vdW-DF-C09 gives Ni$_{2}$Co$_{3}$Pd (P$\bar{6}$m2, no. 187) (-1% biaxial strain in the (11-20) plane) an electronic density of states near the Fermi level (within about 0.2 eV) of 1.075 states/eV per atom, a spin polarization P close to the Fermi level of -70.37 % and a max. atomic spin moment m$_{s}$ of 1.745 μ_B.

GW (G0W0 from r2SCAN) predicts that CuCN (P6mm, no. 183) (on the lattice of AuCN) has a computed energy gap of 2.31 eV.

PET-OMat-S (machine-learned potential) gives In$_{7}$P$_{2}$As$_{3}$Sb$_{2}$ (R3m, no. 160) (-2.25% uniaxial strain along [1-100]) (remark: without LO-TO splitting) an ω$_{max}$(Γ) of 294 1/cm.

SevenNet-0 (machine-learned potential) predicts that Hf3PbO8 (Immm) (-3% biaxial strain in the (001) plane, other dimensions held) has a total energy per atom referenced to zero strain of 38.85 meV/atom and a mean in-plane stress σ$_{∥}$ (positive = tensile) of -17.30 GPa.

hybrid DFT (HSE06) gives SrCaMgGa (F-43m) a computed energy gap of 0.00 eV.

mBEEF predicts that Hf2ZrVN4 (P3m1) has a cell volume per atom of 10.8 Å^3/atom.

LDA+SOC predicts that SrPtP (P$\bar{6}$m2, no. 187) has an electronic density of states near the Fermi level (within about 0.2 eV) of 0.486 states/eV per atom and a mean Fermi speed of 5.690 10⁵ m/s.

WC+SOC gives IrIn$_{6}$ (P4/mmm, no. 123) (at 4 GPa) (remark: doubtful) an electronic density of states near the Fermi level (within about 0.2 eV) of 0.477 states/eV per atom.

MACE-MPA-0 (machine-learned potential) predicts that La$_{3}$YO (Pm$\bar{3}$m, no. 221) (at 0.5 GPa) has a cell volume per atom of 27.7 Å^3/atom.

DFT (r2SCAN) predicts that CdHg4Se2Te3 (I-4m2) has a lattice parameter a of 4.561 angstrom, a cell length c of 31.76 angstrom, a density of 7.317 g/cm³ and a ⟨d$_{NN}$⟩ of 2.757 angstrom.

DFT (r2SCAN) gives KNaLiSb (R3m, no. 160) an electron effective mass of 0.17 mₑ.

MACE-MPA-0+D3(BJ) (machine-learned potential) gives ordered ZnSe$_{0.5}$S$_{0.25}$Te$_{0.25}$ (I$\bar{4}$2m, no. 121) a G$_{Hill}$ of 25.70 GPa, a polycrystalline Young's modulus (Hill) of 67.88 GPa, a single-crystal elastic constant C11 of 85.33 GPa, a single-crystal elastic constant C12 of 53.50 GPa, a single-crystal elastic constant C13 of 53.52 GPa and a single-crystal elastic constant C33 of 76.75 GPa.

DFT-PBEsol predicts that Ga$_{2}$AlBP$_{4}$ (Amm2, no. 38) (-1.5% uniaxial strain along [010]) has a total energy per atom referenced to zero strain of 2.115 meV/atom and a uniaxial stress (+ tensile, − compressive) of -2.537 GPa.

DFT-PBEsol gives Ag$_{2}$CuGaF$_{6}$ (C2/m, no. 12) (remark: doubtful) a total (electronic + ionic) dielectric constant of 8.1.

PBEsol+DMFT predicts that MnFeZn$_{2}$ (Fm$\bar{3}$m, no. 225) has a maximum dynamically screened moment of a d shell in the paramagnetic state of 3.159 μ_B and a largest equal-time local magnetic moment of any d shell of 3.353 μ_B.

DFT (r2SCAN) predicts that A15 Mo$_{3}$Ga (Pm$\bar{3}$n, no. 223) has a bulk elastic modulus of 245 GPa.